One CH4 molecule in amorphous SiO2 network (solute at rest in its lowest-energy site in one amorphous cell, centred 3.24 Å from the nearest atom of the solute-free host, minimum solute–host separation r(H–O) = 2.65 Å) was studied in r²SCAN+rVV10 (remark: a learned potential made the glass), where its highest harmonic frequency of the guest (host atoms fixed) equals 3140 cm⁻¹, its 2nd highest harmonic frequency of the guest (host atoms fixed) equals 3140 cm⁻¹, its 3rd highest harmonic frequency of the guest (host atoms fixed) equals 3130 cm⁻¹, its 4th highest harmonic normal-mode frequency of the gas species with the glass network fixed equals 3010 cm⁻¹, its 5th highest harmonic normal-mode frequency of the gas species with the glass network fixed equals 1540 cm⁻¹ and its 6th highest harmonic normal-mode frequency of the gas species with the glass network fixed equals 1540 cm⁻¹.
Within ωB97M-V//ωB97X-D3(BJ), gaseous Se(NMe2)2 (name: bis(dimethylamido)selenium) is found to have a positive-ion energy change on relaxing from the neutral's geometry of -0.82 eV.